Computed values

- Al₂AuAgS₄ (P3m1, No. 156), superlattice with 1/1 periodicity: r²SCAN conduction-band effective mass 0.38 m_0
- RhZnTi₄ (P4/nmm, No. 129), superlattice with 2/2 periodicity: GGA-PBEsol formation energy -0.40 eV per atom